r²SCAN gives LuScPt2In (space group No. 136) a calculated density of 12.10 g cm⁻³, a formation energy with respect to competing phases of 28 meV per atom, an atomisation energy per atom of 5.57 eV atom⁻¹ and an electronic density of states at the Fermi level N(EF) of 0.56 per eV per atom.
r²SCAN predicts that Na2PtO2 (space group No. 71) has a calculated density of 6.71 g cm⁻³, a formation energy with respect to competing phases of -30 meV per atom and an atomisation energy per atom of 3.95 eV atom⁻¹.
r2SCAN+rVV10 predicts that U3O8 (space group P-62m) has a calculated density of 8.50 g cm⁻³, a formation energy with respect to competing phases of -2 meV per atom, an atomisation energy per atom of 7.15 eV atom⁻¹ and an electronic density of states at the Fermi level N(EF) of 0.50 per eV per atom. In experiments on U3O8 (Amm2), the density is 8.38 g/cm³.
r2SCAN+rVV10 gives LiMnP (space group No. 129) a calculated density of 3.71 g cm⁻³, a formation energy with respect to competing phases of 119 meV per atom, an atomisation energy per atom of 3.51 eV atom⁻¹ and an electronic density of states at the Fermi level N(EF) of 0.17 per eV per atom. Experiment gives LiMnP (LiMnP type, P4/nmm) a density of 3.05 g/cm³ (measured density).
r²SCAN predicts that SrZnBiSb (space group No. 62) has a calculated density of 6.87 g cm⁻³, a formation energy with respect to competing phases of 14 meV per atom, an atomisation energy per atom of 2.66 eV atom⁻¹ and an electronic density of states at the Fermi level N(EF) of 0.083 per eV per atom.
r2SCAN+rVV10 predicts that Mn2NiAl (space group No. 123) has a calculated density of 6.34 g cm⁻³, a formation energy with respect to competing phases of 37 meV per atom, an atomisation energy per atom of 4.20 eV atom⁻¹ and an electronic density of states at the Fermi level N(EF) of 0.59 per eV per atom.
r2SCAN+rVV10 gives Eu8Cl15F (space group No. 6) a calculated density of 4.99 g cm⁻³, a formation energy with respect to competing phases of 34 meV per atom and an atomisation energy per atom of 4.55 eV atom⁻¹.
r²SCAN predicts that Zr4RuB2As (space group No. 140) has a calculated density of 7.37 g cm⁻³, an atomisation energy per atom of 6.41 eV atom⁻¹ and an electronic density of states at the Fermi level N(EF) of 0.681 per eV per atom.
r²SCAN predicts that SrAuSi3 (space group I4mm) has a calculated density of 6.31 g cm⁻³, an atomisation energy per atom of 4.22 eV atom⁻¹ and an electronic density of states at the Fermi level N(EF) of 0.24 per eV per atom.
r2SCAN+rVV10 predicts that UO2Cl (space group No. 51) has a calculated density of 6.13 g cm⁻³, a formation energy with respect to competing phases of 11 meV per atom and an atomisation energy per atom of 6.34 eV atom⁻¹.
r²SCAN gives Fe2SiSe4 (space group Pnma) a calculated density of 5.08 g cm⁻³, a formation energy with respect to competing phases of 75 meV per atom and an atomisation energy per atom of 3.83 eV atom⁻¹.
r²SCAN predicts that GdPtZn2 (space group No. 139) has a calculated density of 11.60 g cm⁻³, a formation energy with respect to competing phases of 174 meV per atom, an atomisation energy per atom of 3.76 eV atom⁻¹ and an electronic density of states at the Fermi level N(EF) of 0.41 per eV per atom.
r²SCAN gives Zn2Ru2O7 (space group No. 162) a calculated density of 4.40 g cm⁻³, a formation energy with respect to competing phases of 184 meV per atom and an atomisation energy per atom of 4.31 eV atom⁻¹.
PBE gives Fe2O3 (space group Pnma) a calculated density of 3.07 g cm⁻³, a formation energy with respect to competing phases of 27 meV per atom and an atomisation energy per atom of 5.09 eV atom⁻¹. Experiment gives Fe2O3 (R-3c) a cohesive energy of 2404.3 kJ/mol (standard enthalpy of atomisation at 298 K). Experiment gives Fe2O3 (hexagonal, R-3c) a density of 5.25 g/cm³ (298 K).
r²SCAN predicts that K2AgPdF6 (space group No. 87) has a calculated density of 4.32 g cm⁻³, a formation energy with respect to competing phases of 5 meV per atom, an atomisation energy per atom of 3.51 eV atom⁻¹ and an electronic density of states at the Fermi level N(EF) of 0.13 per eV per atom.
r²SCAN predicts that KZnGe (space group No. 194) has a calculated density of 3.55 g cm⁻³, an atomisation energy per atom of 2.14 eV atom⁻¹ and an electronic density of states at the Fermi level N(EF) of 0.45 per eV per atom.
r²SCAN gives EuSbO4 (space group P2/c) a calculated density of 7.09 g cm⁻³, a formation energy with respect to competing phases of 44 meV per atom and an atomisation energy per atom of 4.97 eV atom⁻¹.
r²SCAN gives Na2RuOsO6 (space group P21/c) a calculated density of 6.72 g cm⁻³, a formation energy with respect to competing phases of 11 meV per atom, an atomisation energy per atom of 4.76 eV atom⁻¹ and an electronic density of states at the Fermi level N(EF) of 0.01 per eV per atom.
r²SCAN predicts that PbFCl-type NdSF has a calculated density of 6.00 g cm⁻³ and a formation energy with respect to competing phases of -55 meV per atom. As measured, it has a density of 6.06 g/cm³ (tetragonal PbFCl type, X-ray density).
PBE gives LuFe2Co2 (space group No. 139) a calculated density of 9.15 g cm⁻³, a formation energy with respect to competing phases of 89 meV per atom, an atomisation energy per atom of 4.89 eV atom⁻¹ and an electronic density of states at the Fermi level N(EF) of 0.71 per eV per atom.
PBE gives LiVMoO6 (space group No. 71) a calculated density of 1.57 g cm⁻³, a formation energy with respect to competing phases of 8 meV per atom and an atomisation energy per atom of 5.75 eV atom⁻¹.
r2SCAN+U gives SrLaMnO4 (space group No. 63) a calculated density of 6.07 g cm⁻³, a formation energy with respect to competing phases of 6 meV per atom and an electronic density of states at the Fermi level N(EF) of 0.14 per eV per atom.
r2SCAN+U gives NaYVO4 (space group No. 129) a calculated density of 4.34 g cm⁻³ and a formation energy with respect to competing phases of 56 meV per atom.
r²SCAN gives LaCd3Bi3 (space group No. 194) a calculated density of 7.70 g cm⁻³, a formation energy with respect to competing phases of 50 meV per atom, an atomisation energy per atom of 2.34 eV atom⁻¹ and an electronic density of states at the Fermi level N(EF) of 0.02 per eV per atom.